Computed values

formula & case & functional & remark & result \\
\hline
gaseous Si(SiH3)3 & name: tris(silyl)silicon & r²SCAN-D4//ωB97X-D3(BJ) & not checked against measurements & first vertical ionization energy 7.93 eV; vertical electron affinity EA_v 1.61 eV; adiabatic electron affinity 2.36 eV; E(neutral) − E(anion) at the anion's equilibrium geometry 3.19 eV \\
gaseous ZnEt2(AsH3) & name: (arsine)diethylzinc & PBE0-D3(BJ)//ωB97X-D3(BJ) & not checked against measurements & first vertical ionization energy 8.04 eV; ionization energy (adiabatic) 7.38 eV \\
gaseous MoH(CO) & name: carbonylhydridomolybdenum & B2GP-PLYP-D3(BJ)//ωB97X-D3(BJ) & not checked against measurements & first vertical ionization energy 7.91 eV; ionization energy (adiabatic) 7.01 eV \\
gaseous Rh(O)H & name: hydridooxorhodium & ωB97M-V//ωB97X-D3(BJ) & not checked against measurements & first vertical ionization energy 9.30 eV; ionization energy (adiabatic) 9.11 eV; vertical electron affinity EA_v 1.64 eV \\
gaseous InEt2 & name: diethylindium & ωB97M-V//ωB97X-D3(BJ) & not checked against measurements & first vertical ionization energy 6.62 eV; ionization energy (adiabatic) 5.68 eV; vertical electron affinity EA_v 0.84 eV; adiabatic electron affinity 1.27 eV; E(neutral) − E(anion) at the anion's equilibrium geometry 1.49 eV \\
gaseous AlS & name: aluminium monosulfide & CCSD(T)//ωB97X-D3(BJ) & not checked against measurements & first vertical ionization energy 9.33 eV; ionization energy (adiabatic) 9.14 eV; vertical electron affinity EA_v 2.63 eV; adiabatic electron affinity 2.69 eV; E(neutral) − E(anion) at the anion's equilibrium geometry 2.70 eV \\
gaseous CH2NMe2 & name: dimethylaminomethyl radical & r²SCAN-D4//ωB97X-D3(BJ) & not checked against measurements & first vertical ionization energy 6.41 eV \\
gaseous ZrCpCl2 & name: dichloro(cyclopentadienyl)zirconium & PBE0-D3(BJ)//ωB97X-D3(BJ) & not checked against measurements & first vertical ionization energy 6.95 eV; ionization energy (adiabatic) 6.87 eV; vertical electron affinity EA_v 0.67 eV \\
gaseous GeCl2(OH2) & name: aquadichlorogermanium & B2GP-PLYP-D3(BJ)//ωB97X-D3(BJ) & not checked against measurements & first vertical ionization energy 9.87 eV; ionization energy (adiabatic) 9.06 eV; adiabatic electron affinity for forming the anion as weakly bound fragments 1.34 eV; vertical detachment energy (VDE) of the anion as a loosely bound fragment complex 2.04 eV \\
gaseous ZrCl(OMe)2 & name: chlorodimethoxozirconium & PBE0-D3(BJ)//ωB97X-D3(BJ) & not checked against measurements & first vertical ionization energy 6.70 eV; ionization energy (adiabatic) 6.46 eV; vertical electron affinity EA_v 0.40 eV; adiabatic electron affinity 0.47 eV; E(neutral) − E(anion) at the anion's equilibrium geometry 0.48 eV \\
gaseous Ir(hfac)(C2H4)2 & name: bis(ethylene)(hexafluoroacetylacetonato)iridium & ωB97M-V//ωB97X-D3(BJ) & not checked against measurements & first vertical ionization energy 7.87 eV; ionization energy (adiabatic) 7.65 eV; vertical electron affinity EA_v 1.37 eV; adiabatic electron affinity 1.84 eV; E(neutral) − E(anion) at the anion's equilibrium geometry 2.17 eV \\
gaseous Mn2(CO)10 & name: dimanganese decacarbonyl & B2GP-PLYP-D3(BJ)//ωB97X-D3(BJ) & not checked against measurements; the double hybrid and the other functionals disagree & first vertical ionization energy 9.20 eV; IP_ad (cation rearranges during geometry optimization) 9.14 eV \\
gaseous Zr(OtBu)2 & name: bis(tert-butoxo)zirconium & r²SCAN-D4//ωB97X-D3(BJ) & not checked against measurements & first vertical ionization energy 5.56 eV; ionization energy (adiabatic) 5.37 eV; vertical electron affinity EA_v 0.28 eV; adiabatic electron affinity 0.54 eV; E(neutral) − E(anion) at the anion's equilibrium geometry 0.57 eV \\
gaseous LaCl2(NMe2) & name: dichloro(dimethylamido)lanthanum & ωB97M-V//ωB97X-D3(BJ) & not checked against measurements & first vertical ionization energy 8.39 eV; ionization energy (adiabatic) 7.60 eV; vertical electron affinity EA_v 0.74 eV; adiabatic electron affinity 0.87 eV; E(neutral) − E(anion) at the anion's equilibrium geometry 0.98 eV \\
gaseous TaCl2Br2 & name: dibromodichlorotantalum & PBE0-D3(BJ)//ωB97X-D3(BJ) & not checked against measurements & first vertical ionization energy 7.38 eV; ionization energy (adiabatic) 7.00 eV; vertical electron affinity EA_v 1.71 eV; adiabatic electron affinity 1.93 eV; E(neutral) − E(anion) at the anion's equilibrium geometry 2.32 eV \\
gaseous NFCl2 & name: dichlorofluoroamine & ωB97M-V//ωB97X-D3(BJ) & - & first vertical ionization energy 11.11 eV \\
gaseous CoS2 & name: cobalt disulfide & PBE0-D3(BJ)//ωB97X-D3(BJ) & not checked against measurements; a ground state's spin is unsure & first vertical ionization energy 9.11 eV; IP_ad (cation rearranges during geometry optimization) 6.99 eV; vertical electron affinity EA_v 3.36 eV; adiabatic electron affinity 3.44 eV; E(neutral) − E(anion) at the anion's equilibrium geometry 3.49 eV \\
gaseous SiH3(NSi2H6) & name: trisilylamine (TSA) & PBE0-D3(BJ)//ωB97X-D3(BJ) & not checked against measurements & first vertical ionization energy 9.44 eV; ionization energy (adiabatic) 8.96 eV \\
gaseous ZrCl3(OAc) & name: (acetato)trichlorozirconium & r²SCAN-D4//ωB97X-D3(BJ) & not checked against measurements & first vertical ionization energy 10.59 eV; ionization energy (adiabatic) 10.10 eV; vertical electron affinity EA_v 0.83 eV; adiabatic electron affinity 1.21 eV; E(neutral) − E(anion) at the anion's equilibrium geometry 1.70 eV \\
gaseous SiMe2(NHMe) & name: dimethyl(methylamido)silicon & B2GP-PLYP-D3(BJ)//ωB97X-D3(BJ) & not checked against measurements & first vertical ionization energy 6.55 eV; ionization energy (adiabatic) 5.46 eV; vertical electron affinity EA_v 0.08 eV; adiabatic electron affinity 0.67 eV; E(neutral) − E(anion) at the anion's equilibrium geometry 1.40 eV \\
gaseous HfHF2 & name: difluorohydridohafnium & B2GP-PLYP-D3(BJ)//ωB97X-D3(BJ) & not checked against measurements & first vertical ionization energy 8.15 eV; ionization energy (adiabatic) 7.69 eV; vertical electron affinity EA_v 0.86 eV; adiabatic electron affinity 0.88 eV; E(neutral) − E(anion) at the anion's equilibrium geometry 0.94 eV \\
gaseous BEt3 & name: triethylborane & PBE0-D3(BJ)//ωB97X-D3(BJ) & - & first vertical ionization energy 9.70 eV; ionization energy (adiabatic) 8.90 eV \\
gaseous ZrCl2(NH2) & name: amidodichlorozirconium & ωB97M-V//ωB97X-D3(BJ) & not checked against measurements & first vertical ionization energy 7.29 eV; ionization energy (adiabatic) 7.15 eV; vertical electron affinity EA_v 0.76 eV; adiabatic electron affinity 0.92 eV; E(neutral) − E(anion) at the anion's equilibrium geometry 1.12 eV \\
gaseous BeBr2 & name: beryllium dibromide & CCSD(T)//ωB97X-D3(BJ) & not checked against measurements & first vertical ionization energy 11.24 eV; ionization energy (adiabatic) 11.15 eV; adiabatic electron affinity 0.44 eV; E(neutral) − E(anion) at the anion's equilibrium geometry 1.52 eV \\